First-principles data

Ga2Pt3Zn (P4/mmm) by MACE-MPA-0 (machine-learned potential) => frequency of the lowest Γ-point optical mode (negative values denote imaginary frequencies) 45.55 cm⁻¹
Zr2CTe (P63/mmc) by r²SCAN => mass density 7.330 g/cc, average distance from each atom to its closest neighbor 2.519 Å, a-axis lattice constant 3.562 Å, lattice constant c 13.28 Å, average distance from the C site to its 6 nearest neighbors 2.369 Å
AlCa2NaS4 (I-42m) by vdW-DF3-opt2 => computed band gap Eg 3.01 eV
F6SrZn2 (C2/m), +1.2% biaxial strain in the (001) plane by vdW-DF-cx => average volume per atom 14.9 Å³/atom